Relaxed structures from a DFT study of an extra Br atom in amorphous WSi2

They can include metastable forms, forms that only their symmetry keeps from distorting, and reference structures, such as a clean host or a free molecule. Many lattices were held, and may come from another functional. Learned potentials proposed many of the starting structures, and made any amorphous part.

A cell of the glass after its guest was taken out (72 Si and 36 W atoms), relaxed in r2SCAN:
108
Lattice="11.6505 0.2769 -0.0096 0.2803 11.5556 -0.0369 -0.0101 -0.035 11.7562" pbc="T T T"
Si 10.432 0.724 0.108
Si 7.947 1.062 0.099
Si 6.239 6.798 0.173
Si 2.383 9.539 0.265
Si 5.711 4.226 0.526
Si 5.056 10.909 0.648
W 11.649 3.062 0.734
Si 1.49 5.002 0.81
Si 11.368 9.629 0.837
Si 10.257 5.062 0.913
Si 8.743 7.521 0.901
Si 9.047 3.015 1.009
W 3.323 3.108 0.999
W 3.945 5.98 1.045
W 1.127 11.459 1.228
W 7.84 5.152 1.447
W 6.987 9.294 1.359
W 11.332 7.104 1.544
Si 9.259 10.355 1.554
Si 5.367 1.916 1.913
Si 2.113 7.463 1.912
Si 7.284 11.698 1.916
Si 3.232 0.626 2.056
Si 4.608 8.323 2.246
Si 6.69 7.069 2.623
W 9.547 1.236 2.664
Si 1.519 2.327 2.653
Si 2.314 9.78 2.789
W 5.559 4.164 3.003
Si 10.341 8.662 3.004
Si 10.941 3.588 3.187
Si 3.167 4.871 3.237
Si 8.012 3.304 3.281
Si 9.701 5.656 3.328
Si 0.855 5.637 3.436
Si 11.696 10.884 3.367
Si 6.087 10.203 3.612
W 3.853 2.385 3.976
W 8.638 10.102 3.975
W 6.543 1.212 4.109
W 0.945 8.073 4.099
W 1.923 0.375 4.239
W 7.306 5.526 4.482
Si 11.302 1.623 4.647
W 3.946 9.331 4.659
W 1.363 3.583 4.79
Si 2.975 7.004 4.965
Si 5.389 7.237 5.038
Si 9.032 0.742 5.117
Si 7.936 7.937 5.051
Si 4.357 0.243 5.275
Si 10.303 8.483 5.381
Si 6.089 3.318 5.525
W 4.266 5.01 5.583
Si 0.287 5.987 5.776
Si 7.257 10.988 5.795
Si 8.526 3.83 5.9
W 11.458 10.652 5.898
Si 10.86 3.925 6.082
W 9.435 6.204 6.23
Si 1.801 8.795 6.291
Si 3.16 2.787 6.421
Si 2.31 11.09 6.53
Si 5.525 9.207 6.572
W 0.636 1.73 6.939
W 7.587 1.732 7.007
Si 2.231 5.481 7.04
Si 9.362 11.056 7.223
W 6.78 7.099 7.27
W 3.72 7.693 7.387
Si 5.271 0.566 7.483
Si 9.912 2.162 7.898
Si 4.815 5.508 7.944
Si 8.908 8.159 7.944
Si 11.31 9.098 7.967
W 7.229 10.23 8.124
Si 11.534 11.58 8.225
Si 10.812 6.471 8.258
Si 6.503 3.394 8.508
W 8.947 4.435 8.486
Si 3.951 2.206 8.665
Si 11.706 3.656 8.71
Si 2.3 0.31 8.818
Si 1.614 7.821 8.775
Si 5.374 8.739 8.997
Si 2.096 5.198 9.413
Si 6.762 5.653 9.424
Si 6.748 1.085 9.473
Si 3.079 9.546 9.505
W 9.12 0.492 9.675
Si 9.469 9.597 9.839
W 4.858 11.458 9.912
W 4.594 4.225 10.037
Si 3.907 6.67 10.023
W 0.393 1.193 10.108
W 7.552 7.982 10.174
W 0.407 9.796 10.211
Si 9.988 2.998 10.385
W 11.386 5.468 10.437
Si 1.88 3.139 10.71
W 7.456 3.22 10.813
Si 8.773 5.701 10.78
Si 6.885 10.287 10.798
Si 10.898 7.852 10.899
Si 5.077 1.984 11.164
W 1.764 7.173 11.197
Si 2.615 0.891 11.392
W 4.62 8.638 11.388
